compound & space group & case & method & remark & result \\
\hline
IGZO & No. 10 & Ga$_{i}$, ordered-cation model, N↑ − N↓ equivalent to 1 μB at q = +2 and 0 μB at q = +1, q = +2 not in its lowest-energy configuration but a metastable one & HSE06 + one-dimensional multiphonon theory & one charge is never the lowest (negative U); the same atoms are lower as another defect; near or past the s-wave limit, so it only shows fast capture; such values missed their lab check badly, and real capture can be far faster & electron capture cross section by direct multiphonon emission at 300 K for the defect in charge state +2 4.7e-12 cm²; electron capture cross section by direct multiphonon emission at 150 K for the defect in charge state +2 1e-11 cm²; electron capture cross section by direct multiphonon emission at 450 K for the defect in charge state +2 2.9e-12 cm²; C$_n$ (300 K, direct multiphonon capture, defect charge q = +2 before capture) 0.00011 cm³/s; activation energy of the electron capture cross-section near 300 K, charge state +2 -0.03 eV \\
amorphous In-Zn mixed oxide with a molar In-to-Zn ratio of 1:3 & - & Zn atom (neighbours O at 1.95, 1.98 and 2.01 Å; nearest metal Zn at 2.88 Å; 1.91 Å from the defect) with the most spin in its sphere at an O vacancy (charge +1; the missing O was bonded to 4 Zn; nearest metals Zn at 1.9 Å, Zn at 2.1 Å, Zn at 2.3 Å, Zn at 2.4 Å and Zn at 3.4 Å) & LAK on r2SCAN geometries & a learned potential made the glass; the structure isn't a minimum in HSE06; it may ionize in a larger cell; this form is never the stable one in HSE06 & s-projected atomic spin population (PAW sphere) 0.062 electrons; p-orbital spin population in the atom's PAW sphere 0.052 electrons; d spin density integrated over the atom's PAW sphere -0.004 electrons \\
amorphous SiO$_2$ bearing 4.1 OH groups per square nanometer & - & surface O atom (bonded to H and Si, and to Hf of the adsorbate; 0.6 Å below the adsorbate-free surface's top heavy atom) beside the adsorbed product of the step O-H* + (O)2Hf(NEtMe)2* → (O)3Hf(NEtMe)* + HNEtMe (earlier: Hf(NEtMe)4 binds at O-H and loses NEtMe as HNEtMe, then the grafted group loses NEtMe as HNEtMe to another O-H), adsorbate coverage of 0.69 per nm² & r2SCAN on r2SCAN+rVV10 geometries & one small patch, and a learned potential made the glass; the surface is metastable, as it has a lower form; the product may have lower forms & Bader effective charge of oxygen in the ground state -1.46 e; Bader charge on O in the core-hole state, including the charge of the hole -1.05 e \\
NH$_2$/Ru(0001) with 1.9 acac nm⁻² preadsorbed & - & 1.59 nm² cell, acac: acetylacetonate & rev-vdW-DF2 & this method missed its lab check on clean surfaces & formation energy relative to NH$_3$(g) and H$_2$(g) -0.73 eV \\